Computed values

* HfZrTi$_2$N$_4$ (100) (I4/mmm), d$_{slab}$ = 11.0 Å: DFT-PBEsol mean nearest-neighbour (NN) spacing 2.136 Å, film thickness measured between the outermost atomic centers 8.949 Å, shortest nearest-neighbor distance 2.035 Å
* SrMg$_2$Bi$_2$ (11-20) (P-3m1), d$_{slab}$ = 9.7 Å: DFT-PBE mean nearest-neighbour (NN) spacing 3.014 Å, film thickness measured between the outermost atomic centers 7.670 Å, shortest nearest-neighbor distance 2.906 Å